DFT results

When a Ba substitutional on K in KBe$_{2}$BO$_{3}$F$_{2}$ in R32 (1/4 substitution) is calculated with r2SCAN (remark: doubtful: two programs disagree under PBEsol), the mean distance from the doped site to its 6 nearest neighbours is 2.706 Å.
We ran r2SCAN on a Ta substitutional on Ge in LT-TiPtGe (1/8 substitution) and found that its substitution energy is 3.43 eV.
We ran rSCAN on K$_{3}$Ir$_{2}$O$_{6}$ in R-3 and found that its calculated widest gap near the Fermi level is 0.209 eV and its calculated gap between filled and empty levels is 0.064 eV.
We ran PBEsol on SnSi$_{4}$C in Imm2 and found that its volume is 18.3 Å³/atom.
When Nb$_{2}$GeO$_{6}$ in Cc is calculated with HSEsol, the bulk modulus is 116 GPa.
We ran r2SCAN on a neutral Ca vacancy in CaAu in Cmcm (cell size N$_{atoms}$ = 24) and found that its density of states within about 0.4 eV of the Fermi level is 0.467 states/eV per atom.
When the (100) AcZn$_{2}$VN$_{4}$ surface in I-42m (8.0 Å thick film) is calculated with HSE06, the surface energy is 1.43 J/m2.
We ran PBEsol on the (100) surface of CaNi4Ge6 in I-42m (9.4 Å film) and found that its calculated band gap is 0.00 eV.
When the (11-20) BaRuPtO$_{6}$ surface in P312 (5.3 Å thick film) is calculated with r2SCAN, the ionization energy is 6.14 eV.
We ran HSE06 on Fe$_{5}$Ir$_{7}$ in Cmmm (remark: not the ground state) and found that its density of states within about 0.4 eV of the Fermi level is 0.520 states/eV per atom, its spin polarisation near the Fermi level is -7.24 % and its largest spin moment on one atom is 3.581 μB.
When ordered Ba$_{1.5}$Sr$_{0.5}$SnO$_{4}$ in Amm2 is calculated with r2SCAN-L (remark: doubtful), the hole mass (harmonic mean over directions) is 1.529 m_e.
When a Co substitutional on Cu in Ta$_{4}$CuGa in I422 (1/4 substitution) is calculated with HSE06, the substitution energy is -0.01 eV.
We ran PBEsol on an In substitutional on Zn in TaNi$_{9}$Zn$_{2}$ in P4/mmm (1/8 substitution) and found that its substitution energy is 0.27 eV.
We ran r2SCAN on the (11-20) Cr$_{4}$AlGeC$_{2}$ surface in P-6m2 (4.3 Å thick film) and found that its net magnetic moment is 1.24 μB/atom.
When the (11-20) SrAu$_{6}$Ge surface in R-3m (10.3 Å thick film) is calculated with HISS, the work function is 4.59 eV.
We ran r2SCAN on Y2SnTe4 in C2/m (remark: doubtful) and found that its mean electron effective mass is 0.30 m_e.
When the (110) Ca$_{3}$Ag$_{2}$Zn surface in P4/mmm (7.7 Å thick film) is calculated with r2SCAN+SOC, the density of states within about 0.2 eV of the Fermi level is 0.712 states/eV per atom.
We ran HSE06 on a neutral Mg vacancy in RbMgAuTe$_{2}$ in C2/m (vs. pure elements, 30 atoms/cell) (remark: doubtful: it includes the strain energy of another functional's geometry) and found that its formation energy is 3.01 eV.
We ran PBEsol on a neutral Ca vacancy (next to 4 Se and 2 Te) in ordered CaSe$_{0.8}$Te$_{0.2}$ in I4/m (vs. pure elements, 30 atoms/cell) and found that its formation energy is 6.00 eV.
We ran HSE06 on the (10-10) Sc$_{3}$NiAl$_{5}$ surface in P-62m (17.3 Å thick film) and found that its work function is 3.89 eV.
When BaPdSiGe₂ in I4mm, tetragonal is calculated with r2SCAN, the formation energy is -0.55 eV/atom.
When B20 PtAl is calculated with rVV10, the density of states within about 0.4 eV of the Fermi level is 0.244 states/eV per atom.
We ran PBEsol on the (11-20) ordered Hf$_{1.5}$Ti$_{0.5}$BiP surface in P3m1 (3.8 Å thick film) and found that its calculated band gap is 0.00 eV.
When Ag$_{7}$AuGe$_{2}$Sb in Cm is calculated with r2SCAN, the volume is 18.2 Å³/atom.